{"compound": "Σ99 (7 7 10)[1-10] symmetric tilt grain boundary in bcc Ta", "method": "r2SCAN meta-GGA", "remark": "not checked against measurements; may depend on the cell's size", "work of separation to the crystal's plain, relaxed faces [J/m²]": 4.64}
{"compound": "symmetric Σ25 (430) [001] tilt boundary in bcc tungsten", "method": "r2SCAN meta-GGA", "remark": "not checked against measurements", "work of separation to the crystal's plain, relaxed faces [J/m²]": 5.42, "work of cleaving the perfect crystal on the boundary's planes [J/m²]": 7.60}
{"compound": "Σ11 (554)/(-1-18) ATGB (tilt axis [1-10]) in fcc-Al", "method": "r2SCAN meta-GGA", "remark": "not checked against measurements", "work of separation to the crystal's plain, relaxed faces [J/m²]": 1.61, "work of cleaving the perfect crystal on the boundary's planes [J/m²]": 2.09}